one-shot HSE06 on r²SCAN+rVV10 orbitals and geometries gives an m-ZrO2 (111) slab in vacuum (P21/c, 6 cation layers) (clean surfaces, 2 Al substituting for Zr and 1 O vacancy per 49 Å² cell, dopants in the subsurface (second) cation layer) (remark: not checked against measurements; the k-mesh can miss a band edge) an ionization energy of the surface near the dopants of 7.70 eV, an ionization potential on the side away from the dopants of 7.86 eV, an E_EA at the dopant-side face of 2.35 eV, an electron affinity of the far surface of 2.51 eV and a calculated E_gap (counting any surface states) of 5.35 eV. one-shot HSE06 on r²SCAN+rVV10 orbitals and geometries gives a free-standing Hf0.5Zr0.5O2 slab (parent phase: polar orthorhombic Pca21, orientation: (001), cation layers: 6) (P along c, Hf/Zr alternating planes, 1×2, +P face capped with 2 OH⁻ and −P face with 2 H⁺, 2×La_Hf and 1×V_O per 53 Å² cell, dopants in the centre layers) (remark: not checked against measurements; sensitive to the arrangement of H; the k-mesh can miss a band edge) a VBM depth below the vacuum level of the negative polar face of 7.76 eV and a χ (P⁻ surface) of 2.48 eV. one-shot HSE06 on r²SCAN+rVV10 orbitals and geometries predicts that a T-phase (P42/nmc) Hf0.5Zr0.5O2 (100) film with 8 layers of metal ions and vacuum on both sides (indices in the a, b, c = 3.6, 3.6, 5.2 Å setting, Hf/Zr alternating plane by plane, after adsorption of 1 HCl per side per 37 Å² cell) (remark: not checked against measurements; sensitive to the arrangement of H; the k-mesh can miss a band edge) has a mean IE of the two faces of 8.71 eV, a χ (mean of both faces) of 2.96 eV and a calculated E_gap (counting any surface states) of 5.75 eV. r²SCAN+rVV10 predicts that a substrate-free SnO2 film (tetragonal rutile, P42/mnm) with (110) orientation and 6 layers of cations (2 × 1 lateral supercell, no passivation, Zn_Sn ×1 and V_O ×1 per 43 Å² cell, dopants in the outermost cation plane) (remark: not checked against measurements; the k-mesh can miss a band edge) has an ionization energy of the surface near the dopants of 7.00 eV, an ionization potential on the side away from the dopants of 7.69 eV, an E_EA at the dopant-side face of 5.80 eV, an electron affinity of the far surface of 6.49 eV and a calculated E_gap (counting any surface states) of 1.20 eV. one-shot HSE06 on r²SCAN+rVV10 orbitals and geometries gives a substrate-free cubic CeO2 film (Fm-3m fluorite phase, (111) orientation, 6 cation layers) (2 Gd_Ce and 1 V_O in a bare 1×2 cell of 102 Å², dopants in the first subsurface cation layer) (remark: not checked against measurements; the k-mesh can miss a band edge; 4f levels left out) an ionization energy of the surface near the dopants of 6.73 eV and an ionization potential on the side away from the dopants of 7.18 eV. one-shot HSE06 on r²SCAN+rVV10 orbitals and geometries gives an m-ZrO2 (001) slab in vacuum (P21/c, 6 cation layers) (2×1 cell, bare, 1 Sn_Zr per 54 Å² cell, dopants in the middle layers) (remark: not checked against measurements; the k-mesh can miss a band edge) an ionisation potential referenced to the higher of the two faces' vacuum levels of 8.91 eV, an E_vac − E_VBM at the surface with the lower E_vac of 8.71 eV, a χ (face with higher E_vac) of 3.72 eV, a lower-vacuum-level-side electron affinity of 3.52 eV and a calculated E_gap (counting any surface states) of 5.19 eV. r²SCAN+rVV10 predicts that a substrate-free TiO2 film (tetragonal rutile, P42/mnm) with (110) orientation and 6 layers of cations (2×1 cell, bare, 2 Lu on Ti sites and 1 O vacancy per 38 Å² cell, dopants in the middle layers) (remark: not checked against measurements; the k-mesh can miss a band edge; 4f levels left out) has an ionisation potential referenced to the higher of the two faces' vacuum levels of 7.80 eV, an E_vac − E_VBM at the surface with the lower E_vac of 6.89 eV, a χ (face with higher E_vac) of 6.18 eV, a lower-vacuum-level-side electron affinity of 5.27 eV and a calculated E_gap (counting any surface states) of 1.62 eV. r²SCAN+rVV10 gives the 6-cation-layer free-standing (10-10) slab of hexagonal wurtzite GaN (P63mc) (pristine surface, (2×1) cell) (remark: the same calculation in HSE06 missed its lab check; the k-mesh can miss a band edge) a depth of the bulk valence band maximum below the average of the two surface vacuum levels of 6.05 eV. one-shot HSE06 on r²SCAN+rVV10 orbitals and geometries predicts that a substrate-free HfO2 film 5 cation layers thick, cut parallel to the (111) plane of the cubic Fm-3m crystal (exchange of one O for 2 F on both faces, 2 per face per 44 Å² cell) (remark: not checked against measurements; the film left that phase as it relaxed, and what it became depends on the search; the k-mesh can miss a band edge) has a mean IE of the two faces of 10.21 eV, a χ (mean of both faces) of 3.52 eV and a calculated E_gap (counting any surface states) of 6.69 eV. r²SCAN+rVV10 predicts that a T-phase (P42/nmc) Hf0.5Zr0.5O2 (101) film with 6 layers of metal ions and vacuum on both sides (indexed on a 3.6 × 3.6 × 5.2 Å cell, Hf and Zr in alternate planes, 1×2 cell, bare, doped with 1 Si for Hf per 90 Å² cell, dopants in the second cation layer at the face with the lower vacuum level before doping) (remark: not checked against measurements; the k-mesh can miss a band edge) has a vacuum level minus VBM at the face whose vacuum level was higher before doping of 7.18 eV, an IE at the face with the lower vacuum level in the undoped film of 6.95 eV, an electron affinity at the face with the higher pre-doping vacuum level of 2.73 eV, a χ, face with the lower vacuum level pre-doping of 2.50 eV and a calculated E_gap (counting any surface states) of 4.45 eV. r²SCAN+rVV10 gives a free-standing ZrO2 slab (parent phase: polar orthorhombic Pca21, orientation: (001), cation layers: 6) (polar c axis, 1×2 supercell, 2 OH⁻ adsorbed on the positive surface and as many H⁺ on the negative, 1 Ba substituting for Zr and 1 O vacancy, all per 53 Å² cell, dopants in the central layers) (remark: not checked against measurements; sensitive to the arrangement of H; the k-mesh can miss a band edge) an ionization potential of the positively poled surface of 6.41 eV, a VBM depth below the vacuum level of the negative polar face of 5.81 eV, an electron affinity of the positive polar surface of 2.64 eV, a χ (P⁻ surface) of 2.04 eV and a calculated E_gap (counting any surface states) of 3.77 eV. r²SCAN+rVV10 gives a free-standing (101) film of 6 cation layers cut from anatase (I41/amd) TiO2 (2×1 cell, bare, doped with 1 Hf for Ti per 39 Å² cell, dopants in the outermost cation layer) (remark: not checked against measurements; the k-mesh can miss a band edge) an ionization energy of the surface near the dopants of 7.85 eV, an ionization potential on the side away from the dopants of 7.70 eV, an E_EA at the dopant-side face of 5.23 eV, an electron affinity of the far surface of 5.08 eV and a calculated E_gap (counting any surface states) of 2.62 eV. one-shot HSE06 on r²SCAN+rVV10 orbitals and geometries predicts that a free-standing (101) film of 6 cation layers cut from tetragonal (P42/nmc) ZrO2 (indexed on a 3.6 × 3.6 × 5.2 Å cell, with 2 H2O taken up on each face, doped with 2 Gd for Zr and 1 O vacancy per 45 Å² cell, dopants in the second cation layer) (remark: not checked against measurements; includes a lasting rearrangement of the host; sensitive to the arrangement of H; the k-mesh can miss a band edge; 4f levels left out) has an ionization energy of the surface near the dopants of 6.94 eV, an ionization potential on the side away from the dopants of 7.69 eV, an E_EA at the dopant-side face of 1.44 eV, an electron affinity of the far surface of 2.20 eV and a calculated E_gap (counting any surface states) of 5.49 eV. one-shot HSE06 on r²SCAN+rVV10 orbitals and geometries predicts that a freestanding anatase-phase (I41/amd) TiO2 nanosheet with (101) faces and 6 cation layers (2 × 1 lateral supercell, no passivation, Zn_Ti ×1 and V_O ×1 per 39 Å² cell, dopants in the outermost cation plane) (remark: not checked against measurements; the k-mesh can miss a band edge) has an ionization energy of the surface near the dopants of 8.08 eV and an ionization potential on the side away from the dopants of 8.25 eV. r²SCAN+rVV10 gives a free-standing La2O3 (10-10) thin film of 4 cation layers (hexagonal, P-3m1) (Miller indices referred to a 3.9 × 3.9 × 6.1 Å cell, 2×1 surface cell, 2 HF adsorbed per 48 Å² cell on each surface) (remark: not checked against measurements; sensitive to the arrangement of H; the k-mesh can miss a band edge) a mean IE of the two faces of 5.96 eV, a χ (mean of both faces) of 1.83 eV and a calculated E_gap (counting any surface states) of 4.14 eV. r²SCAN+rVV10 predicts that a free-standing (111) film of 5 cation layers cut from polar orthorhombic (Pca21) ZrO2 (polar axis c, with 1 HCl taken up on each face per 46 Å² cell) (remark: not checked against measurements; it may have no barrier to the lower form; sensitive to the arrangement of H; only metastable; the k-mesh can miss a band edge) has an ionization potential of the positively poled surface of 6.47 eV, an electron affinity of the positive polar surface of 3.45 eV and a calculated E_gap (counting any surface states) of 3.02 eV. one-shot HSE06 on r²SCAN+rVV10 orbitals and geometries gives a T-phase (P42/nmc) ZrO2 (101) film with 6 layers of metal ions and vacuum on both sides (indices referred to a 3.6 × 3.6 × 5.2 Å cell, clean surfaces, 2 Sc substituting for Zr and 1 O vacancy per 45 Å² surface cell, dopants in the second cation layer from the surface) (remark: not checked against measurements; the doped film is only metastable; the k-mesh can miss a band edge) an ionization energy of the surface near the dopants of 6.96 eV, an ionization potential on the side away from the dopants of 7.88 eV, an E_EA at the dopant-side face of 1.46 eV, an electron affinity of the far surface of 2.39 eV and a calculated E_gap (counting any surface states) of 5.50 eV. one-shot HSE06 on r²SCAN+rVV10 orbitals and geometries gives a T-phase (P42/nmc) ZrO2 (101) film with 6 layers of metal ions and vacuum on both sides (indices referred to a 3.6 × 3.6 × 5.2 Å cell, clean surfaces, 1 Zn substituting for Zr and 1 O vacancy per 45 Å² surface cell, dopants in the second cation layer from the surface) (remark: not checked against measurements; the k-mesh can miss a band edge) an ionization energy of the surface near the dopants of 7.03 eV, an ionization potential on the side away from the dopants of 7.89 eV, an E_EA at the dopant-side face of 1.53 eV, an electron affinity of the far surface of 2.39 eV and a calculated E_gap (counting any surface states) of 5.50 eV. one-shot HSE06 on r²SCAN+rVV10 orbitals and geometries predicts that a free-standing β-Ga2O3 (001) slab (C2/m phase) with 6 cation layers (hkl for a 12.2 × 3.0 × 5.8 Å cell, ε_biax = -2%, bare) (remark: this method missed its lab check; the k-mesh can miss a band edge) has a depth of the bulk valence band maximum below the average of the two surface vacuum levels of 10.68 eV. r²SCAN+rVV10 predicts that an m-ZrO2 (-111) slab in vacuum (P21/c, 6 cation layers) (2×1 cell, bare, 2 La on Zr sites and 1 O vacancy per 89 Å² cell, dopants in the middle layers) (remark: not checked against measurements; the k-mesh can miss a band edge) has an ionisation potential referenced to the higher of the two faces' vacuum levels of 6.86 eV, an E_vac − E_VBM at the surface with the lower E_vac of 6.54 eV, a χ (face with higher E_vac) of 3.09 eV, a lower-vacuum-level-side electron affinity of 2.77 eV and a calculated E_gap (counting any surface states) of 3.77 eV. one-shot HSE06 on r²SCAN+rVV10 orbitals and geometries gives a substrate-free TiO2 film (tetragonal rutile, P42/mnm) with (110) orientation and 6 layers of cations (2 × 1 lateral supercell, no passivation, Sc_Ti ×2 and V_O ×1 per 38 Å² cell, dopants in the outermost cation plane) (remark: not checked against measurements; the k-mesh can miss a band edge) an ionization energy of the surface near the dopants of 7.58 eV and an ionization potential on the side away from the dopants of 8.25 eV. one-shot HSE06 on r²SCAN+rVV10 orbitals and geometries gives a free-standing (101) film of 6 cation layers cut from rutile (P42/mnm) GeO2 (in-plane lattice relaxed, with areas as cut, bare) (remark: not checked against measurements; the k-mesh can miss a band edge) a mean IE of the two faces of 8.80 eV, a χ (mean of both faces) of 5.62 eV and a calculated E_gap (counting any surface states) of 3.18 eV. r²SCAN+rVV10 predicts that an m-HfO2 (-111) slab in vacuum (P21/c, 6 cation layers) (with 2 H2O taken up on each face, doped with 1 Si for Hf per 44 Å² cell, dopants in the middle layers) (remark: not checked against measurements; sensitive to the arrangement of H; the k-mesh can miss a band edge) has an ionisation potential referenced to the higher of the two faces' vacuum levels of 6.42 eV, an E_vac − E_VBM at the surface with the lower E_vac of 6.36 eV, a χ (face with higher E_vac) of 1.82 eV, a lower-vacuum-level-side electron affinity of 1.76 eV and a calculated E_gap (counting any surface states) of 4.60 eV. r²SCAN+rVV10 gives an m-ZrO2 (001) slab in vacuum (P21/c, 6 cation layers) (bare 2×1 supercell of 54 Å² with 1 Y substituting for Zr and 1 interstitial H, dopants at mid-film) (remark: not checked against measurements; the k-mesh can miss a band edge) an ionisation potential referenced to the higher of the two faces' vacuum levels of 8.12 eV, an E_vac − E_VBM at the surface with the lower E_vac of 8.08 eV, a χ (face with higher E_vac) of 3.85 eV, a lower-vacuum-level-side electron affinity of 3.81 eV and a calculated E_gap (counting any surface states) of 4.27 eV.